1. In on Hf's site near the interface of amorphous HfO2 on amorphous InGa3Zn2O8, 1.4 Å into the amorphous HfO2 from interface 2, at a site bonded to 6 O: HSE06 (remark: one site in one model; a metastable level; involves a charge at which the stack's own anions bond to each other; not converged with the cell's size; this method missed its lab check) thermodynamic transition level ε(+1/0) relative to the valence band maximum of amorphous InGa₃Zn₂O₈ 1.40 eV, E_CBM(a-InGa₃Zn₂O₈) − ε(+1/0) 1.46 eV, thermodynamic transition level ε(+1/0) relative to the valence band maximum of amorphous HfO₂ 1.33 eV, E_CBM(a-HfO₂) − ε(+1/0) 4.23 eV
2. C vacancy with 2 N in place of 2 Si beside it near the interface of SiO2 on the polar faces of 4H-SiC, 3.8 Å into the 4H-SiC from interface 1, the Si face, (0001), of 4H-SiC against SiO2: HSE06 (remark: one site in one model) net spin magnetic moment in charge state +2 0.00 μB